Within GGA-PBEsol, Pt3Se8 (space group R-3) is found to have a lowest optical phonon at the zone centre (negative if imaginary) of 26.36 cm⁻¹.
AgAuS (space group P21/m) was studied in r2SCAN+D3(BJ), where its calculated smallest direct gap equals 0.454 eV.
Cl6Cu2Si (space group R3) was studied in r2SCAN+D3(BJ) (remark: doubtful), where its hole mass (harmonic mean over directions) equals 3.301 m_e.
GaOSc3 (space group Pm-3m) was studied in r2SCAN+rVV10, where its volume equals 16.2 Å³/atom.
Within r2SCAN+D3(BJ)-ATM, Al5As3N2 (space group I-4m2) is found to have a hole mass (harmonic mean over directions) of 0.422 m_e.
Within HSE06, BrF2Na3 (space group P-3m1) is found to have a calculated smallest direct gap of 3.887 eV.
Within MACE-MPA-0 (machine-learned potential), AsPdY (space group P6_3mc) is found to have an elastic constant C44 of 44.35 GPa, a Poisson's ratio (Hill average) of 0.330, a longitudinal speed of sound in a polycrystal of 4.603 km/s, a transverse speed of sound in a polycrystal of 2.320 km/s and an elastic Debye temperature of 284.7 K.
Within PET-OMat-S (machine-learned potential), Ag4BaY (space group C2/m) is found to have a highest zone-centre vibration of the computed cell of 144.2 cm⁻¹.
GeO2SiSr6 (space group Imm2) (2 GPa) was studied in PET-OMAD-S (machine-learned potential) (remark: without LO-TO splitting), where its highest zone-center phonon equals 376 cm-1.
Within PET-MAD-S 1.6+D3(BJ) (machine-learned potential), InGaTe3 (space group Cmc21) (+3% uniaxial strain along [100]) is found to have an energy relative to the unstrained cell of 4.491 meV/atom and a uniaxial stress, positive in tension of 1.463 GPa.
CsKLi2Te2 (space group P4mm) was studied in GGA-PBEsol, where its volume equals 32.2 Å³/atom.
Within HSE06, Pb2CuO2F2 (space group I4/mmm) is found to have a volume of 14.7 Å³/atom.
Within r²SCAN, Mg2Pb3S3Se2 (space group R-3m) is found to have a lowest optical phonon at the zone centre (negative if imaginary) of 34.15 cm⁻¹.
TiSiO4 (titanium orthosilicate) (space group I-4m2) was studied in HSE06, where its density equals 3.893 g/cm³, its mean distance to the nearest neighbour equals 1.791 Å, its lattice constant a equals 3.590 Å, its lattice constant c equals 9.265 Å and its mean distance from the Si site to its 6 nearest neighbours equals 1.794 Å.
HgSeTe2Zn2 (space group Imm2) was studied in GGA-PBEsol, where its volume equals 28.0 Å³/atom.
fluorite-type cobalt disilicide (space group Fm-3m) ((111) biaxial strain, ε = +1%) was studied in r²SCAN, where its resistivity from phonons at 300 K (in the basal plane) equals 9.486 μΩ cm, its resistivity from phonons at 300 K (along c) equals 9.416 μΩ cm, its electron-phonon coupling constant λ equals 0.401 and its electrons' mean free path at 300 K equals 10.59 nm. Measurements on unstrained CoSi2 (Fm-3m) find a resistivity of 15 μΩ cm (single crystal, 298 K, high residual resistivity from defects).